Calculated properties

According to r²SCAN, Nb₂BaNaO₆ in P4/mmm has an energy above the lowest-energy combination of other phases of -3 meV atom⁻¹, an atomisation energy per atom of 6.24 eV atom⁻¹ and a total DOS at the Fermi energy of 0.19 per eV per atom.

According to r²SCAN, the Fe₄Mn(117) surface in Fmmm has a surface energy σ of 2.3 J/m².

According to PBEsol+DMFT at 600 K with a fixed double counting, paramagnetic, VLaGe₃ in P6₃/mmc (double counting: fixed, bands: pbesol, kelvin: 600) has a DMFT spectral gap in the paramagnetic state of 0.0 eV, a m*/m_band (DMFT) of 1.25, a linear specific-heat coefficient γ (DMFT, per f.u.) of 5.2 mJ/(mol K²), a largest long-lived local moment along one axis in paramagnetic DMFT of 0.30 μB and a largest instantaneous local magnetic moment along one axis from DMFT of 1.91 μB.

At the the RPA on formation and cohesion (on r2SCAN's orbitals) level, Zr3TiCu2 in P4mm (remark: from hcp Zr and hcp Ti) shows a RPA-calculated E_form of -0.12 eV atom⁻¹.

According to the RPA on formation and cohesion (on r2SCAN's orbitals), Zn₅Co₃ in Cmmm has a cohesive energy E_coh from ACFDT-RPA of 2.16 eV atom⁻¹.

According to r²SCAN, sulvanite VCu₃S₄ in P-43m has an ion-clamped dielectric constant (r²SCAN) of 6.84.

According to r²SCAN, GaHf₂Si in Amm2 has a D_calc of 10.69 g/cc, an energy above the lowest-energy combination of other phases of 9 meV atom⁻¹, an atomisation energy per atom of 5.81 eV atom⁻¹ and a total DOS at the Fermi energy of 0.38 per eV per atom.

At the r2SCAN+U level, SrCaCu(PO4)2 in P-1 shows a bulk modulus K of 81 GPa.

At the evGW0 from r2SCAN level, HgC₄H₁₀S₂ in C2/c shows a lowest direct quasiparticle bandgap at the evGW₀ level of 5.17 eV.

At the GW (G0W0 from HSE06) level, chalcopyrite AlLiTe₂ shows a computed Eg of 3.9 eV.

At the r²SCAN level, the WSrN₃(001) surface in P1 (remark: may be polar) shows a surface energy σ of 1.2 J/m².

According to HSE, KNa3WO5 in C2/m has a computed Eg of 5.4 eV.